[PBE0-D3(BJ)//ωB97X-D3(BJ)] gas-phase dissociative electron attachment e⁻ + AgMe → Ag + CH3⁻ (remark: not checked against measurements): minimum energy thermochemically required for the reaction at 0 K = 1.80 eV
[scalar-relativistic r²SCAN] pair of neutral H and Ti atoms in vacuum, pair energy minus the sum of the isolated-atom energies, lowest state found (remark: not checked against measurements; r2SCAN's free Ti atom has a configuration that isn't the lowest in CCSD(T)): V(r = 0.35 Å) = 179.8 eV, V(r = 0.4 Å) = 128.1 eV, V(r = 0.45 Å) = 92.81 eV, V(r = 0.5 Å) = 68.33 eV, V(r = 0.6 Å) = 38.88 eV, V(r = 0.7 Å) = 23.26 eV
[DFT-HSE06] beta-gallia, fluorine incorporated on the oxygen sublattice next to the gallium vacancy (F_O–V_Ga), charge -1, spin 1/2, on the Ga site with 4 O at a mean 1.84 Å and the O site with 3 Ga at a mean 1.91 Å, about Cs symmetry, nucleus: O with 2 Ga at 1.97 to 1.98 Å, with the most spin: Np↑ − Np↓ in the atom's PAW sphere = 0.733 electrons
[r²SCAN ΔSCF on r²SCAN+rVV10 geometries] clean Cu(111), C atom (in C6H16NSi; bonded to H, N and 2 C; one of 2 alike) of reacted SiH3(NiPr2) (split into C6H16NSi (on Cu) and H (on Cu)), areal coverage of 1.14 per square nanometer (remark: not checked against measurements; other products may be lower; the hole is probably overscreened in this small cell; a charge-transfer final state, so the main line may lie higher): core-level C 1s binding-energy shift (relative to C bonded to H, N and 2 C in gaseous SiH3(NiPr2), after adding the adsorbate-free surface's work function) = -0.42 eV, final-state (screening) part of the C 1s shift (relative to C bonded to H, N and 2 C in gaseous SiH3(NiPr2), after adding the adsorbate-free surface's work function) = -1.48 eV
[DFT-HSE06] interstitial O in a TiN(001)/m-ZrO2(010)/TiN(001) stack, distance to the outermost electrode plane 2.1 Å, interface 2, sheet density 9.2×10¹³ cm⁻² (remark: one site in one model; the defect moves or rebonds away from this site; includes a wider rearrangement of the stack; not checked against measurements): E_f at the electrode's EF (O2 molecule reference) = -5.32 eV
[HSE06 on r²SCAN geometries] amorphous In-Ga-Zn-O (In:Ga:Zn = 2:2:1), O atom (bonded to 3 In at 2.04 to 2.13 Å), sample 4, generated by quenching, no defect introduced (remark: such values missed their lab check; a learned potential made the glass): nuclear quadrupole coupling constant C_Q of ¹⁷O = 4.12 MHz
[harmonic transition-state theory on RPBE//rev-vdW-DF2] WBr2_ads → WBr_ads + Br_ads on silicon-terminated tetragonal WSi2(112): log10(k1/s⁻¹), forward step, T = 200 °C = 8.1, log10(k1/s⁻¹), forward step, T = 300 °C = 8.8, log10(k1/s⁻¹), forward step, T = 400 °C = 9.4, log10 of the site-normalized backward rate constant in s⁻¹ at unit coverages, 300 °C = 4.7
[transition-state theory on r²SCAN+rVV10] bare Ru(0001), diethyl sulfide adsorbed, 1.01 nm² cell, gas at 10 Pa: log10 of the equilibrium fractional coverage by the intact molecule at 250 °C, ignoring reactions = 0.0
[PBEsol on r²SCAN geometries] zirconium mononitride (#225), dissolved W, element-rich limits at μi = μi(pure element) or where a vacancy formation energy reaches zero, other compounds neglected (remark: the same calculation in r2SCAN missed its lab check): Q (V_Zr mechanism, equilibrium, Zr-rich, from the most stable site) = 6.90 eV, equilibrium activation energy for diffusion by the Zr vacancy mechanism, relative to its most stable site (N-rich limit) = 3.93 eV
[r²SCAN+rVV10] BCl3 on hydroxylated bixbyite Y2O3(111) with 3.1 bridging OH per nm², non-dissociative adsorption, θ = 0.52 nm⁻²: slab deformation energy = 1.02 eV, adsorbate deformation energy = 2.72 eV, adsorbate-slab interaction energy, excluding deformation energies = -7.27 eV, non-local van der Waals contribution to the adsorption energy = -0.37 eV, ΔE_ZPE on adsorption = 0.02 eV, largest harmonic wavenumber of the adsorbed species = 1166 cm^-1
[r²SCAN+rVV10] OCH3 on hydroxylated α-Al2O3(0001) with 15.3 bridging OH per nm², non-dissociative adsorption, θ = 0.73 nm⁻²: slab deformation energy = 0.09 eV, adsorbate deformation energy = 0.03 eV, adsorbate-slab interaction energy, excluding deformation energies = -0.64 eV, non-local van der Waals contribution to the adsorption energy = -0.15 eV, ΔE_ZPE on adsorption = 0.05 eV, largest harmonic wavenumber of the adsorbed species = 2978 cm^-1
[RPBE ΔSCF on r²SCAN+rVV10 geometries] Mo(110), with half a layer of O in threefold hollows (2×1), O atom (in CH3O3S; bonded to S, and to 2 Mo of the surface) of reacted MeSO3H (split into CH3O3S (on Mo) and H (on O)), coverage 0.89 per nm² (remark: not checked against measurements; other products may be lower): core-level O 1s binding-energy shift (relative to O bonded to S in gaseous MeSO3H, after adding the adsorbate-free surface's work function) = -0.91 eV
[r²SCAN+rVV10] Ba-doped monoclinic HfO2 (P21/c) with Ba on 3.12% of cation sites and charge-compensating vacancies on 1.56% of O sites, -1% biaxial strain relative to the polar phase's (001) plane, lowest-energy orientation for this phase, one Hf31BaO63 SQS cell: average volume per cation = 33.86 Å^3, mean biaxial stress (tension positive) = -5.0 GPa
[r²SCAN-D4//ωB97X-D3(BJ)] the gas-phase dissociative electron attachment e⁻ + H3PO3 → HOPHO⁻ + OH, parent molecule: phosphonic acid (remark: not checked against measurements): minimum energy thermochemically required for the reaction at 0 K = 3.12 eV
[RPBE on r²SCAN+rVV10 geometries] single Li atom on freestanding 1H-MoTe2 monolayer with an Te divacancy formed by removing the top and bottom Te atoms of one column (remark: the same calculation in r2SCAN+rVV10 missed its lab check): binding energy at the most stable site, relative to the free atom (positive = bound) = 1.93 eV, relative energy of the permeation transition state (reference: isolated atom) = -0.39 eV, energy change from an adatom on the pristine sheet to the most stable site = -0.91 eV, relative energy of the pass-through transition state (zero: adatom on pristine sheet) = 0.64 eV
[r²SCAN (VASP)] silicon carbide (#186), interstitial He at the quadruple Shockley stacking fault (4,4) on (0001), polytype 4H, Zhdanov numbers along the outward normal of the Si face, net charge 0: Bader charge of He at the lowest-energy site in or adjacent to the fault = -0.1 e, closest helium–silicon contact at the energetically preferred site in or adjoining the fault = 2.010 Å, net atomic charge of He from Bader analysis, far from the fault = -0.1 e, minimum He–Si distance far from the fault plane = 2.011 Å, relaxation volume at a bulk-like site far from the fault plane = 3.4 Å^3
[PBEsol (partly with r²SCAN force constants) + T-matrix and Boltzmann transport] cubic diamond (carbon), substitutional nitrogen atom (N_C), -1 charge state, 1 × 10²⁰ defects per cm³, excluding phonon scattering by free carriers (remark: the same calculation in r2SCAN missed its lab check on dopants that give free carriers; from a small supercell, whose images affect the defect strongly): lattice thermal conductivity at 300 K with a boundary scattering length of 20 nm = 68.3 W/(m·K), lattice thermal conductivity at 300 K with a boundary scattering length of 100 nm = 202 W/(m·K), lattice thermal conductivity at 300 K with a boundary scattering length of 1000 nm = 468 W/(m·K)
[DFT-r2SCAN] O on N's site in a stack of monoclinic HfO2(010) between TiN(001) electrodes with 3.7 more O per nm², 4.2 Å inside the electrode from interface 1, at a site bonded to 6 Ti, 9.4×10¹³ per cm² (remark: one site in one model; not checked against measurements): E_f at the electrode's EF (O2 and N2 molecule references) = -1.64 eV
[ωB97M-V//ωB97X-D3(BJ)] TiCl3⁺ + NH2 + 2e⁻ channel in electron ionization of gas-phase TiCl3(NH2) (remark: not checked against measurements): minimum energy thermochemically required for the reaction at 0 K = 12.38 eV
[transition-state theory on optB88-vdW//r²SCAN+rVV10] Cu2O(100) with 5.6 bridging OH per 100 Å² (model for the native oxide on copper), bis(ethylcyclopentadienyl)ruthenium adsorbed on a full inhibitor layer of acetic acid (bound by AcOH + OH* → C2H3O2* + H2O; 5.6 per nm²), less one molecule per cell,, 1.43 nm² supercell, gas pressure 10 Pa (remark: not checked against measurements; with estimated vibrations): log10 of the equilibrium fractional coverage by the intact molecule at 250 °C, ignoring reactions = -6.2
[PBEsol ΔSCF on r²SCAN+rVV10 geometries] clean monoclinic HfO2(-111) surface, Cl atom (bonded to 2 Hf of the surface) of the adsorbed product of the step MoO2Cl2 → MoO2Cl* + Cl*, areal coverage of 0.76 per square nanometer (remark: not checked against measurements; the product may have lower forms): chemical shift ΔEb of the chlorine 2p3/2 binding energy relative to chlorine bonded to molybdenum in MoO2Cl2 vapour = -3.05 eV
[r²SCAN+rVV10] tetragonal (P42/nmc) HfO2:Lu with Lu at a cation-site fraction of 18.8% and compensating V_O at an O-site fraction of 4.69%, 0 GPa, Hf26Lu6O61 quasirandom supercell, single configuration (remark: not checked against measurements; the tetragonal cell is distorted, and is tetragonal only on average; nearer to cubic than to tetragonal): short lattice constant of the pseudocubic cell = 5.096 Å, bpc (apc ≤ bpc ≤ cpc) = 5.099 Å, long-axis lattice parameter of the pseudocubic cell = 5.101 Å
[r²SCAN ΔSCF] amorphous In-Ga-Zn-O (In:Ga:Zn = 2:1:1), In atom (with a share of the trapped electrons; neighbours O at 2.15, 2.20, 2.31 and 2.42 Å; nearest metal In at 2.81 Å; 1.83 Å from the defect) at an O vacancy (charge 0; the missing O was bonded to 2 In and 2 Zn; nearest metals In at 1.3 Å, In at 1.8 Å, Zn at 2.3 Å, Zn at 2.7 Å and Ga at 3.5 Å) (remark: not checked against measurements; a learned potential made the glass; includes a lasting rearrangement of the glass): In 3d binding energy relative to the average for indium in the defect-free film = 0.15 eV
[PBE0-D3(BJ)/SMD//B3LYP-D4] the aqueous cleavage of the Si-H bond of Si(OH)3-H by HF2⁻, 3 further explicit waters, etchant at 1 mol/L, associative path (remark: this method missed its lab check): complexation free energy at 25 °C (reactant complex minus separated reactants) = 1.4 kJ mol⁻¹, Gibbs free energy of the first transition state (Si-F bond formation and H transfer) relative to the separated reactants at 25 °C = 45.1 kJ mol⁻¹, G_rel of the intermediate (adduct, 25 °C, separated reactants as reference) = 25.7 kJ mol⁻¹, free energy of the Si–H cleavage/H-transfer transition state TS2 at 25 °C relative to the reactants at infinite separation = 54.3 kJ mol⁻¹, ΔGPC relative to isolated reactants (T = 25 °C) = -83.4 kJ mol⁻¹